a-In-Ga-O (cation ratio In:Ga = 2:1), O atom (bonded to 2 In and 1 Ga; 3.57 Å from the defect) at an O vacancy (charge +2; the missing O was bonded to 4 In; nearest metals In at 2.2 Å, In at 2.4 Å, In at 2.6 Å, In at 2.7 Å and In at 3.5 Å)
functional: r2SCAN
remark: not checked against measurements; a learned potential made the glass; without the cell's charged background, about 0.2 eV higher per unit of positive charge; with the core hole its sign may differ
initial-state ΔBE(O 1s) vs. the O mean in the defect-free film: -0.39 eV
O 1s binding energy shift in the initial-state approximation, relative to the same atom without the defect: -0.13 eV